Simulation summary

Calculations on a pair of substitutional copper (replacing rhodium) and interstitial nitrogen atoms in Rh (space group Fm-3m) (108-site supercell, 4.26 Å apart, sharing 1 host neighbour, N beside 6 Rh) with r²SCAN yield a shortest N-Rh distance of 2.00 Å.
With harmonic transition-state theory on r2SCAN+rVV10//rev-vdW-DF2, we obtain for the reaction Pt(CH2CHCH2)2* + O* → Pt(CH2CHCH2)(CH2CCH2)* + OH* on Pt(111) (remark: the same calculation in rev-vdW-DF2 missed its lab check on barriers) a log10 of the forward rate constant in s⁻¹ (200 °C, per site at unit coverages) of 0.4, a log10 of the forward rate constant in s⁻¹ (300 °C, per site at unit coverages) of 2.8, a log10 of the forward rate constant in s⁻¹ (400 °C, per site at unit coverages) of 4.4 and a log10 of the backward rate constant in s⁻¹ (300 °C, per site at unit coverages) of 2.4.
With transition-state theory on rev-vdW-DF2//r2SCAN+rVV10, we obtain for the etch step (*CH2)SiF(CH3)2 + HCl(g) → *CH3 + SiClF(CH3)2(g) (HCl breaking the last Si-C back bond) on α-cristobalite SiO2(101) surface with 4.9 single silanols/nm² (1.63 nm² cell) (remark: r2SCAN+rVV10 missed its lab check on barriers) a log10 of the rate of crossing the barrier in s⁻¹ (from the gas at 1 Torr, per free site, 25 °C) of -20.0, a log10 of the rate of crossing the barrier in s⁻¹ (from the gas at 1 Torr, per free site, 250 °C) of -10.4, a log10 of the rate of crossing the barrier in s⁻¹ (from the gas at 1 Torr, per free site, 600 °C) of -5.2, a log10 of the rate constant of crossing the barrier in s⁻¹ (from the adsorbed state, 25 °C) of -15.9, a log10 of the rate constant of crossing the barrier in s⁻¹ (from the adsorbed state, 250 °C) of -3.9 and a log10 of the rate constant of crossing the barrier in s⁻¹ (from the adsorbed state, 600 °C) of 2.5.
Calculations on a freestanding 0.42 nm (111) film of OsSi (space group Pm-3m) (5 atomic layers, both faces Si-terminated, 300 K, current along [10-1]) with PBEsol + non-self-consistent spin-orbit coupling on rescaled r2SCAN geometries (remark: not checked against measurements) yield a ballistic conductance per width (Fermi level shifted by -0.2 eV) of 3.15 G₀/nm, a ballistic conductance per width (Fermi level shifted by -0.1 eV) of 3.85 G₀/nm, a ballistic conductance per width (Fermi level shifted by +0.1 eV) of 3.96 G₀/nm and a ballistic conductance per width (Fermi level shifted by +0.2 eV) of 3.38 G₀/nm.
Calculations on wet-chemical oxidation of the Si-Si bond in the native-oxide-on-silicon model cluster SiH(OSiH3)(SiH3)-SiH3 by aqueous H2O2 containing HF (3 further explicit waters, etchant at 1 mol/L, its parts already together, multistep oxidation) with ωB97M-V/SMD//B3LYP-D4 (remark: this method missed its lab check) yield a gas-phase electronic part of the Gibbs energy barrier at 25 °C of 83.6 kJ/mol, a continuum solvation part of the Gibbs energy barrier at 25 °C of -24.8 kJ/mol, a zero-point part of the Gibbs energy barrier at 25 °C of -5.5 kJ/mol, a thermal enthalpy part of the Gibbs energy barrier at 25 °C of 0.0 kJ/mol and an entropic (-TΔS) part of the Gibbs energy barrier at 25 °C of 54.0 kJ/mol.
With r²SCAN, we obtain for the point defect Rh_Al in ordered Ga0.875Al0.125As (space group F-43m) (an ordered alloy) (remark: the spin is unsure) a unpaired electrons (charge +2) of 0.0, a unpaired electrons (charge -2) of 2 and a local moment on the Rh atom (charge -2, in its PAW sphere) of 0.97 μB.
With HSE, we obtain for a Si atom (bonded to 1 F at 1.62 Å, 1 O at 1.62 Å and 2 Si at 2.32 to 2.35 Å; bonded to the added F; 1.1 Å into the Si from the interface) at a regular Si-Si bond with added F (charge 0; spin moment 1 μB; 0.9 Å into the Si from the interface) in a stack of Si4O5N2 on (001)-oriented Si (remark: one small model of the interface; a bond of the stack has broken) an intrinsic-atomic-orbital (IAO) charge of Si (ground state) of 1.09 e.
With ωB97X-D3(BJ), we obtain for the gas-phase protolysis Sc(Me-amd)Cp2 + HCl → Sc(Me-amd)CpCl + CpH (Me-amd: N,N'-dimethylacetamidinate) a reaction entropy at 298 K and 1 bar of 42.6 J/(mol K) and a zero-point contribution to the reaction enthalpy of 8.2 kJ/mol.
Calculations on a surface Co atom (bonded to 9 Co, and to O of the adsorbate; 0.1 Å above the adsorbate-free surface's top heavy atom) beside intact adsorbed H2O2 on pristine cobalt (0001) substrate (coverage 1.19 per nm²) with r2SCAN ΔSCF on r2SCAN+rVV10 geometries (remark: at best metastable, as a reacted form is lower; about the mean of a spin-split line) yield a core-level Co 2p3/2 binding-energy shift (relative to the substrate's own line) of -0.08 eV, an initial-state part of the Co 2p3/2 shift (relative to the substrate's own line) of -0.17 eV and a final-state (screening) part of the Co 2p3/2 shift (relative to the substrate's own line) of 0.09 eV.
With r²SCAN, we obtain for Cu substituting for Al at the coincidence interface of Al3Sc(111) with Si-terminated 3C-SiC(111) (substituting on the most compressed Al site, one solute atom per 1.16 nm², matched at 4:13 surface cells, rotated by 13.9°, SiC strained by 4.1% and 4.1%) (remark: not checked against measurements; an idealized interface, with no sites tried inside the SiC) a segregation energy from a substitutional site in bulk Al3Sc (negative if bound) of 0.21 eV.
Calculations on an N dangling bond (backed by two Si) with added H near the interface of Si3N4 on the polar faces of Al0.25Ga0.75N (5.3 Å into the amorphous Si3N4 from interface 1, the metal face, (0001), of Al0.25Ga0.75N against Si3N4) with HISS (remark: one site in one model; a lower structure may be missing; a form with H as a separate proton is probably lower; not checked against measurements) yield a binding energy (positive if bound) relative to a free H atom (charge 0 before and after) of 4.49 eV and a binding energy (positive if bound) relative to a free H atom (Fermi level at the VBM of Al0.25Ga0.75N) of 2.12 eV.
With r2SCAN ΔSCF on r2SCAN+rVV10 geometries, we obtain for a C atom (in C8H20N2OTa; bonded to 3 H and C; one of 5 alike) of the adsorbed product of the step O-Ta(NtBu)(NEt2)2* + H2O → O-Ta(NtBu)(NEt2)(OH)* + HNEt2 (earlier: Ta(NtBu)(NEt2)3 binds at O-H and loses NEt2 as HNEt2) on hydroxylated hexagonal La2O3(0001) with a surface OH concentration of 10.0 × 10¹⁴ cm⁻² (coverage 0.83 per nm²) (remark: not checked against measurements; one of several forms of this termination; the surface is metastable, as it has a lower form; the product may have lower forms; a little less sure, as it converged slowly) a core-level C 1s binding-energy shift (relative to C bonded to 3 H and C in gaseous Ta(NtBu)(NEt2)3, C-C 1.53 Å) of -1.34 eV and a final-state (screening) part of the C 1s shift (relative to C bonded to 3 H and C in gaseous Ta(NtBu)(NEt2)3, C-C 1.53 Å) of -0.91 eV.
With HSE06 on r2SCAN geometries, we obtain for the 4H polytype of SiC (P6₃mc) with manganese substituted for 2.78% of its silicon atoms (1.3×10²¹ dopants per cm³) (periodic array of neutral dopants, site beside 4 C (quasi-cubic), at the undoped r2SCAN lattice, site symmetry 3m, no spin-orbit coupling) (remark: not checked against measurements; another form is close in energy, and other methods may prefer it) a computed mean energy of the third-lowest majority-spin impurity band in the gap (above the valence band edge) of 2.09 eV, a computed bottom of the third-lowest majority-spin impurity band in the gap (above the valence band edge) of 2.06 eV, a computed top of the third-lowest majority-spin impurity band in the gap (above the valence band edge) of 2.21 eV, a filling of the third-lowest majority-spin impurity band in the gap of 0.0 %, a share on Mn of the third-lowest majority-spin impurity band in the gap of 48 % and a share on Mn's neighbors of the third-lowest majority-spin impurity band in the gap of 25 %.
Calculations on the point defect Bi_As in ordered In0.25Al0.75As (space group P-43m) (an ordered alloy, with the pure elements as reservoirs) with rev-vdW-DF2 with HSE06 band edges (remark: not checked against measurements) yield a formation energy with Fermi level in mid gap of 1.48 eV and a most stable charge with Fermi level in mid gap of 0.00 e.
Calculations on F on O's site next to F on O's site in Si2N2O (space group Cmc21) (charge -1, spin 1/2, about Cs symmetry, nucleus: N with 3 Si at 1.72 to 1.77 Å, 1.77 Å from the atom with the most spin, mean of 2 alike) with r2SCAN on HSE06 geometries (remark: this charge is never the stable one; in a test radical the isotropic part was over 25% off the all-electron value) yield an isotropic ¹⁴N hyperfine coupling a of 18.9 MHz and an axial ¹⁴N hyperfine coupling b (A∥ = a + 2b) of 1.71 MHz.
With optB88-vdW//rev-vdW-DF2, we obtain for bond cleavage in adsorbed SiH3Br yielding SiH2Br* + H* on the Mo/Si termination of tetragonal MoSi2(110) (remark: the same calculation in rev-vdW-DF2 missed its lab check; it probably has a faster way to split; the saddle is mainly another motion than the bond's breaking; further bonds break past the saddle) an activation barrier from the adsorbed reactant of 0.54 eV and an energy of the transition state relative to the gas-phase reactant of -1.16 eV.